1. η2-CuAl, (51$\bar{1}$) surface: r2SCAN+rVV10 surface energy per unit area 1.64 J m-2
2. Sm$_{3}$BiO$_{6}$ (space group #148): r²SCAN (remark: 4f moments left out) net spin moment 0.00 μB/atom
3. InSbSe (space group #55), temperature: 300, doping: 20: scattering in proportion to the density of states in r2SCAN with spin-orbit coupling Seebeck coefficient at room temperature and an electron concentration of 10²⁰ cm⁻³ with a scattering rate proportional to the density of states 1 μV/K, S (p = 10²⁰ cm⁻³, T = 300 K, τ⁻¹ ∝ DOS) 67 μV/K
4. TaMo8 (space group I4/mmm): r²SCAN net spin moment 0.00 μB/atom
5. Ca$_{2}$Pd$_{6}$P$_{3}$ (space group #189): r²SCAN atomic volume 17.2 A^3/atom
6. MgGa$_{2}$O$_{4}$ (space group #14), (100) surface: r²SCAN surface energy per unit area 0.70 J m-2
7. ZnBeSi$_{2}$N$_{4}$ (space group #82): optB86b-vdW volumetric mass density 4.13 g/cm^3, formation energy with respect to competing phases 45 meV atom⁻¹
8. InGaTe (space group #156), (01$\bar{1}$2) surface: r²SCAN surface energy per unit area 0.31 J m-2
9. Sr$_{3}$Ir$_{2}$O$_{9}$ (space group #167): r²SCAN OH adsorption free energy 1.72 eV, oxygen evolution overpotential η 1.15 V, reaction Gibbs energy ΔG of the OH-to-O step 0.74 eV, absolute deviation of the OH* → O* reaction free energy from 1.6 eV 0.86 eV
10. Fe$_{7}$Ga (space group #139), (001) surface: RPBE E$_{ad}$ of O using RPBE -0.65 eV, E$_{ad}$ of C using RPBE 0.96 eV, ΔE_C* − ΔE_O* (RPBE) 1.612 eV
11. Hf3ZrN (space group Cm): r²SCAN heat of formation -0.81 eV per atom
12. Y$_{2}$PtZn$_{16}$ (space group #160): r2SCAN+rVV10 B$_{0}$ 105 GPa
13. Ca$_{2}$MnF$_{6}$ (space group #139): r2SCAN+U net spin moment 0.00 μB/atom
14. LiBiGe$_{3}$Te$_{5}$ (space group #8), point defect V$_\text{Te}^{0}$, Te-rich: r²SCAN E$_{form}$ 1.67 eV
15. Ti3InB (space group Pm-3m): r²SCAN G-modulus 101 GPa, elastic modulus (E) 241 GPa
16. ordered Mg$_{0.8}$Cd$_{0.2}$Ag (space group #123), (110) surface: r²SCAN surface energy per unit area 0.91 J m-2